crystal  symmetry  system  method  remark  result
monoclinic CsPdTe (cesium palladium telluride)  C2/m  (010) slab, 9.1 Å thick film  vdW-DF3-opt1  -  VBM depth below vacuum 4.33 eV
Mo2S2SeTe  C2/m  sheet, 2 layers  r2SCAN+D3(BJ)  -  VBM depth below vacuum 5.69 eV
stannite Cu2HgSiTe4  I-42m  Au substituting for Hg, 1 in 5  r2SCAN meta-GGA  -  length of lattice vector a 6.124 Å; avg. dopant–NN distance (4 neighbors) 2.735 Å; relative change in volume per atom -0.947 %
orthorhombic Y₇Ni₂TeSe  Imm2  -  HSE06 hybrid DFT  -  theoretical bandgap energy 0.00 eV
trigonal Ru₂BiO₆ (ruthenium bismuth oxide)  P-31m  -  HSE06 hybrid DFT  -  electronic DOS in a window of about ±0.2 eV centered on the Fermi energy 0.655 states/eV per atom
monoclinic Y₂ScGaN₄ (yttrium scandium gallium nitride)  C2/m  -  HSE06 hybrid DFT  -  theoretical largest energy gap near the Fermi level 1.592 eV; theoretical highest occupied to lowest unoccupied eigenvalue gap 1.592 eV
orthorhombic Ga₅P₃As₂(100)  Imm2  3.9 Å thick film  LDA+SOC  -  conduction band minimum below the vacuum level 3.94 eV
trigonal La₆CoTe₂ (lanthanum cobalt telluride)  P31m  Y-on-La substitution (YLa) (13-fold site), 1 of 18 replaced  PET-OMat-S (machine-learned potential)  -  ΔE_sub 0.30 eV
tetragonal U₃Si (uranium silicide)  I4/mcm  (101) slab, 4.8 Å thick film  r2SCAN meta-GGA  -  surface energy 1.68 J/m²
monoclinic Nb-Pt-Pd compound NbPt₄Pd₂  C2/m  -  DFT (PBEsol)  -  bulk elastic modulus 262 GPa
monoclinic LaBrI₂(010)  P2₁/m  11.4 Å thick film  HSE06 hybrid DFT  -  surface energy 0.25 J/m²
orthorhombic K₂AuAgO₄ (potassium gold silver oxide)  Amm2  (010) slab, 4.3 Å thick film  HSE06 hybrid DFT  -  surface energy 0.16 J/m²
La4AgIn  P4/mmm  (110) surface, 5.5 Å film  r2SCAN+D3(BJ)-ATM  -  electronic DOS in a window of about ±0.2 eV centered on the Fermi energy 1.025 states/eV per atom
triclinic In₆N₂PAs₃  P1  -  r2SCAN meta-GGA  -  theoretical highest occupied to lowest unoccupied eigenvalue gap 0.000 eV
Zr5S8  C2/m  neutral Zr vacancy (site 3 of 3), 26-atom cell  OFR2  -  electronic DOS in a window of about ±0.4 eV centered on the Fermi energy 0.338 states/eV per atom
tetragonal CaMgP (calcium magnesium phosphide)  I4/mmm  (100) slab, 4.1 Å thick film  TASK  -  theoretical bandgap energy 0.92 eV
BaP3  P21/c  K substituting for Ba, 1 in 8  optB88-vdW  doubtful: it includes the strain energy of another functional's geometry  ΔE_sub 2.13 eV
monoclinic Ta-W-Mo compound Ta₂WMo₈  C2/m  -  DFT (PBEsol)  -  formation energy per atom -0.08 eV per atom
Y2SnC  P63/mmc  (10-10) surface, 12.4 Å film  r2SCAN meta-GGA  doubtful  electronic DOS in a window of about ±0.2 eV centered on the Fermi energy 0.348 states/eV per atom
tetragonal CdGeN₂(110)  I-42d  3.5 Å thick film  vdW-DF-C09  -  theoretical smallest direct gap 1.869 eV
LaAg4Zn  F-43m  Au substituting for Ag, 1 in 16  HSE06 hybrid DFT  -  ΔE_sub -0.55 eV
triclinic ScSe₂ (scandium selenide)  P-1  atomically thin sheet, 3-layer-thick film  vdW-DF3-opt2  -  conduction band minimum below the vacuum level 4.87 eV
tetragonal Ag₂HgO₄ (silver mercury oxide)  I4₁/a  neutral vacant Ag site (VAg), periodic cell with 28 atoms  r2SCAN meta-GGA  -  average nearest-neighbor outward relaxation at the defect site 0.143 Å; displacement d_max of the most displaced host atom 0.235 Å
cubic ZrAl₃  -  neutral vacant Zr site (VZr), in the aluminum-rich limit, using a cell of 32 atoms  HSE06 hybrid DFT  doubtful: it includes the strain energy of another functional's geometry  formation energy -0.40 eV